Computed values

An O atom (bonded to 1 In, 1 Ga and 1 Zn; 2.59 Å from the defect) at an O vacancy (charge +2; the missing O was bonded to 1 Ga and 2 Zn; nearest metals Zn at 1.9 Å, Ga at 2.1 Å, Zn at 2.6 Å, Zn at 2.8 Å and Zn at 3.3 Å) in InGaZnO4 with an amorphous structure was studied in DFT (r2SCAN) (remark: not checked against measurements; a learned potential made the glass; without the cell's charged background, about 0.2 eV higher per unit of positive charge; with the core hole its sign may differ), where its initial-state contribution to the O 1s binding energy shift from the average over O atoms in the defect-free film equals -0.15 eV and its initial-state O 1s core-level shift (CLS) from the same atom's binding energy in the pristine structure equals 0.13 eV.